Within r²SCAN, La2RhGa2 [C2/m, No. 12] is found to have a Ga 4s PDOS per atom integrated over occupied states of 1.2, a mean energy of the filled gallium 4s states measured from the Fermi level of -6.24 eV, a Ga 4p PDOS per atom integrated over occupied states of 2.1 and a mean energy of the filled gallium 4p states measured from the Fermi level of -1.87 eV.

K3Zn2HF6 [I4/mmm, No. 139] was studied in r²SCAN, where its K 3p PDOS per atom integrated over occupied states equals 6.0, its occupied K 3p band centre relative to the VBM equals -11.81 eV, its Zn 3d PDOS per atom integrated over occupied states equals 10, its occupied Zn 3d band centre relative to the VBM equals -4.44 eV, its H 1s PDOS per atom integrated over occupied states equals 1.6 and its occupied H 1s band centre relative to the VBM equals -2.46 eV.

tantalum triselenide (TaSe3) [P21/m, No. 11] was studied in r2SCAN+rVV10, where its Ta 5d PDOS per atom integrated over occupied states equals 3.8, its Se 4p PDOS per atom integrated over occupied states equals 4.3 and its mean energy of the filled selenium 4p states measured from the Fermi level equals -3.41 eV.

Within r²SCAN, ordered AgBiSe0.5S1.5 [Imm2, No. 44] is found to have an Ag 4d PDOS per atom integrated over occupied states of 9.9, an occupied Ag 4d band centre relative to the VBM of -3.37 eV, a Bi 6s PDOS per atom integrated over occupied states of 1.9, an occupied Bi 6s band centre relative to the VBM of -10.92 eV, a Bi 6p PDOS per atom integrated over occupied states of 2.2 and a Se 4p PDOS per atom integrated over occupied states of 4.7.

Within r²SCAN, Sr2Pd3GaAl4 [P-4m2, No. 115] is found to have a Pd 4d PDOS per atom integrated over occupied states of 9.4, a mean energy of the filled palladium 4d states measured from the Fermi level of -3.57 eV, a Ga 4s PDOS per atom integrated over occupied states of 1.1, a mean energy of the filled gallium 4s states measured from the Fermi level of -6.73 eV, a Ga 4p PDOS per atom integrated over occupied states of 2.5 and a mean energy of the filled gallium 4p states measured from the Fermi level of -3.02 eV.

GaGeAsS [P3m1, No. 156] was studied in r2SCAN+rVV10, where its Ga 4s PDOS per atom integrated over occupied states equals 1.1, its occupied Ga 4s band centre relative to the VBM equals -7.73 eV, its Ga 4p PDOS per atom integrated over occupied states equals 1.7, its Ge 4s PDOS per atom integrated over occupied states equals 1.3, its occupied Ge 4s band centre relative to the VBM equals -9.22 eV and its Ge 4p PDOS per atom integrated over occupied states equals 2.6.

Within r²SCAN, aluminum cesium sulfate (CsAl(SO4)2) [P-3m1, No. 164] is found to have an O 2p PDOS per atom integrated over occupied states of 5.0 and an occupied O 2p band centre relative to the VBM of -3.10 eV.

Within r²SCAN, Y3RhPt2Ga2Sn [Amm2, No. 38] is found to have an Y 4d PDOS per atom integrated over occupied states of 2.1, a mean energy of the filled yttrium 4d states measured from the Fermi level of -2.71 eV, a Rh 4d PDOS per atom integrated over occupied states of 8.4, a mean energy of the filled rhodium 4d states measured from the Fermi level of -2.44 eV, a Pt 5d PDOS per atom integrated over occupied states of 9.0 and a mean energy of the filled platinum 5d states measured from the Fermi level of -3.57 eV.

Within r2SCAN+U, Fe2HfF8 [I-42m, No. 121] is found to have a Fe 3d PDOS per atom integrated over occupied states of 6.1, an occupied Fe 3d band centre relative to the VBM of -3.27 eV, a Hf 5d PDOS per atom integrated over occupied states of 1.4, an occupied Hf 5d band centre relative to the VBM of -6.56 eV, a F 2p PDOS per atom integrated over occupied states of 5.6 and an occupied F 2p band centre relative to the VBM of -5.31 eV.

Sc5Co2Sn [I4/mcm, No. 140] was studied in r²SCAN, where its Sn 5p PDOS per atom integrated over occupied states equals 3.6 and its mean energy of the filled tin 5p states measured from the Fermi level equals -2.44 eV.

TaNi2Pt5 [Pbam, No. 55] was studied in r²SCAN, where its Ta 5d PDOS per atom integrated over occupied states equals 3.8, its mean energy of the filled tantalum 5d states measured from the Fermi level equals -3.98 eV, its Ni 3d PDOS per atom integrated over occupied states equals 8.8, its mean energy of the filled nickel 3d states measured from the Fermi level equals -1.75 eV, its Pt 5d PDOS per atom integrated over occupied states equals 8.9 and its mean energy of the filled platinum 5d states measured from the Fermi level equals -3.80 eV.

Within r²SCAN, Ni4Au2Sn7 [C2/m, No. 12] is found to have a Ni 3d PDOS per atom integrated over occupied states of 8.9, a mean energy of the filled nickel 3d states measured from the Fermi level of -2.11 eV, an Au 5d PDOS per atom integrated over occupied states of 9.6, a mean energy of the filled gold 5d states measured from the Fermi level of -4.98 eV, a Sn 5s PDOS per atom integrated over occupied states of 1.5 and a mean energy of the filled tin 5s states measured from the Fermi level of -7.68 eV.